Computed values

- SiGe [P-6m2]: vdW-DF-cx volume per atom 21.9 Å3/atom